Calculated properties

[DFT (r2SCAN)] monoclinic Cs4NaPbNS3 [No. 12]: theoretical density = 3.67 g/cm³, ΔE vs. competing phases = 119 meV per atom, cohesive energy = 2.95 eV per atom
[r2SCAN+rVV10] monoclinic Cu5InTe4 [No. 6]: theoretical density = 6.76 g/cm³, ΔE vs. competing phases = 104 meV per atom, cohesive energy = 3.40 eV per atom, D(E_F) = 0.14 per eV per atom
[DFT (r2SCAN)] orthorhombic InOF [No. 70]: theoretical density = 6.57 g/cm³, ΔE vs. competing phases = -23 meV per atom, cohesive energy = 4.34 eV per atom [expt.: density = 6.6 g/cm³]
[r2SCAN+rVV10] monoclinic AgSbTe3 [No. 12]: theoretical density = 6.63 g/cm³, ΔE vs. competing phases = 60 meV per atom, cohesive energy = 2.73 eV per atom, D(E_F) = 0.11 per eV per atom